DFT results

crystal & space group & theory & bulk modulus [GPa] \\
\hline
Ba2O2F2 & C2/m, #12 & DFT-r2SCAN & 67 \\